Calculations on RuO4 adsorbed on a full inhibitor layer of octylphosphonic acid (bound by OctPO3H2 + OH* → PC8H18O3* + H2O; 4.1 per nm²), less one molecule per cell, on a-SiO2 (4.1 OH/nm²) (1.45 nm² cell, gas at 10 Pa) with transition-state theory on r²SCAN+rVV10 (remark: not checked against measurements; one patch of a glass that a learned potential made; the reference layer relaxed to a lower form; the slab has a lower form; with estimated vibrations) yield a log10 of the equilibrium fractional coverage of the molecular (non-dissociated) precursor state at 250 °C, ignoring its reactions of -6.4. With transition-state theory on ωB97M-V//r²SCAN+rVV10, we obtain for HfCl4 adsorbed on monoclinic HfO2(-111) chlorinated to 2.3 Cl/nm² at terminal sites and 6.9 Cl/nm² at bridging sites (1.31 nm² cell, gas at 10 Pa) (remark: not checked against measurements; includes the strain of a crowded layer) a log10 of the equilibrium fractional coverage of the molecular (non-dissociated) precursor state at 250 °C, ignoring its reactions of -7.2. Calculations on dichlorobis(cyclopentadienyl)hafnium adsorbed on a full inhibitor layer of (dimethylamino)trimethylsilane (bound by SiMe3(NMe2) → SiC5H14N* + ½ H2; 1.9 per nm²), less one molecule per cell, on bare ruthenium(0001) (1.57 nm² cell, gas at 10 Pa) with transition-state theory on optB88-vdW//r²SCAN+rVV10 (remark: not checked against measurements; with estimated vibrations) yield a log10 of the equilibrium fractional coverage of the molecular (non-dissociated) precursor state at 250 °C, ignoring its reactions of -0.3. With transition-state theory on optB88-vdW//r²SCAN+rVV10, we obtain for (diisopropylamino)silane adsorbed on a full inhibitor layer of butanethiol (bound by BuSH → C4H9S* + ½ H2; 5.9 per nm²), less one molecule per cell, on bare molybdenum(110) (1.54 nm² cell, gas at 10 Pa) (remark: not checked against measurements; with estimated vibrations) a log10 of the equilibrium fractional coverage of the molecular (non-dissociated) precursor state at 250 °C, ignoring its reactions of -8.1. With transition-state theory on rev-vdW-DF2//r²SCAN+rVV10, we obtain for trichloro(propyl)silane adsorbed on bare TiN(100) (1.16 nm² cell, gas at 10 Pa) (remark: not checked against measurements) a log10 of the equilibrium fractional coverage of the molecular (non-dissociated) precursor state at 250 °C, ignoring its reactions of -0.2. With transition-state theory on r²SCAN+rVV10, we obtain for RuO4 adsorbed on amorphous WO3 with an OH density of 4.1 nm⁻², as a model of native W oxide (1.46 nm² cell, gas at 10 Pa) (remark: not checked against measurements; one patch of a glass that a learned potential made) a log10 of the equilibrium fractional coverage of the molecular (non-dissociated) precursor state at 250 °C, ignoring its reactions of -5.9. Calculations on RuO4 adsorbed on a-Ta2O5 (4.7 OH/nm²) (1.27 nm² cell, gas at 10 Pa) with transition-state theory on r²SCAN+rVV10 (remark: not checked against measurements; one patch of a glass that a learned potential made; the slab has a lower form) yield a log10 of the equilibrium fractional coverage of the molecular (non-dissociated) precursor state at 250 °C, ignoring its reactions of -5.2. Calculations on RuO4 adsorbed on a full inhibitor layer of CF3COOH (bound by CF3COOH + NH2* → C2O2F3* + NH3; 3.4 per nm²), less one molecule per cell, on amorphous Si3N4 with 4.3 NH2 and 4.3 NH per 100 Å² of surface (1.16 nm² cell, gas at 10 Pa) with transition-state theory on HSE06-D3(BJ)//r²SCAN+rVV10 (remark: not checked against measurements; one patch of a glass that a learned potential made; the slab has a lower form; with estimated vibrations) yield a log10 of the equilibrium fractional coverage of the molecular (non-dissociated) precursor state at 250 °C, ignoring its reactions of -6.5. Calculations on RuO4 adsorbed on Cu2O(100) with 5.6 bridging OH per nm² (a model of copper's native oxide) (1.43 nm² cell, gas at 10 Pa) with transition-state theory on HSE06-D3(BJ)//r²SCAN+rVV10 (remark: not checked against measurements; an electron probably moves on adsorption; its electronic state is in doubt) yield a log10 of the equilibrium fractional coverage of the molecular (non-dissociated) precursor state at 250 °C, ignoring its reactions of 0.0. With transition-state theory on optB88-vdW//r²SCAN+rVV10, we obtain for methanethiol adsorbed on bare tungsten(110) (1.13 nm² cell, gas at 10 Pa) (remark: not checked against measurements) a log10 of the equilibrium fractional coverage of the molecular (non-dissociated) precursor state at 250 °C, ignoring its reactions of 0.0. With transition-state theory on r²SCAN+rVV10, we obtain for MoO2Cl2 adsorbed on a full inhibitor layer of methanethiol (bound by MeSH + OH* → CH3S* + H2O; 4.5 per nm²), less one molecule per cell, on amorphous Al2O3 with 7.2 OH per nm² (1.11 nm² cell, gas at 10 Pa) (remark: not checked against measurements; one patch of a glass that a learned potential made; the slab has a lower form; with estimated vibrations) a log10 of the equilibrium fractional coverage of the molecular (non-dissociated) precursor state at 400 °C, ignoring its reactions of -4.7. With transition-state theory on optB88-vdW//r²SCAN+rVV10, we obtain for MoCl5 adsorbed on a full inhibitor layer of (dimethylamino)trimethylsilane (bound by SiMe3(NMe2) + H* → SiC3H9* + C2H7N; 3.4 per nm²) on a-TiO2 (4.1 OH/nm²) (1.46 nm² cell, gas at 10 Pa) (remark: not checked against measurements; one patch of a glass that a learned potential made; with estimated vibrations) a log10 of the equilibrium fractional coverage of the molecular (non-dissociated) precursor state at 400 °C, ignoring its reactions of -8.2. Calculations on bis(cyclopentadienyl)dimethylhafnium adsorbed on (3 NH2 + 1 NH3) per 4 top Al atoms on AlN(0001) (1.00 nm² cell, gas at 10 Pa) with transition-state theory on optB88-vdW//r²SCAN+rVV10 (remark: not checked against measurements; the polar slab has an unscreened field) yield a log10 of the equilibrium fractional coverage of the molecular (non-dissociated) precursor state at 250 °C, ignoring its reactions of -6.2. With transition-state theory on r²SCAN+rVV10, we obtain for MoO2Cl2 adsorbed on bare Ir(111) (1.02 nm² cell, gas at 10 Pa) (remark: the adsorbed molecule has a nearly broken bond) a log10 of the equilibrium fractional coverage of the molecular (non-dissociated) precursor state at 250 °C, ignoring its reactions of 0.0. Calculations on HfCl4 adsorbed on a full inhibitor layer of bis(dimethylamino)dimethylsilane (bound by SiMe2(NMe2)2 + H* → SiC4H12N* + C2H7N; 2.3 per nm²), less one molecule per cell, on hydroxylated monoclinic ZrO2(-111), with 4.5 bridging OH per nm² (1.33 nm² cell, gas at 10 Pa) with transition-state theory on HSE06-D3(BJ)//r²SCAN+rVV10 (remark: not checked against measurements; with estimated vibrations) yield a log10 of the equilibrium fractional coverage of the molecular (non-dissociated) precursor state at 250 °C, ignoring its reactions of 0.0. With transition-state theory on HSE06-D3(BJ)//r²SCAN+rVV10, we obtain for MoO2Cl2 adsorbed on a full inhibitor layer of (dimethylamino)trimethylsilane (bound by SiMe3(NMe2) + H* → SiC3H9* + C2H7N; 2.5 per nm²) on amorphous Si2N2O (1.7 NH2/nm², 3.4 OH/nm², 3.4 NH/nm²) (1.18 nm² cell, gas at 10 Pa) (remark: not checked against measurements; one patch of a glass that a learned potential made; the slab has a lower form; with estimated vibrations) a log10 of the equilibrium fractional coverage of the molecular (non-dissociated) precursor state at 400 °C, ignoring its reactions of -9.2.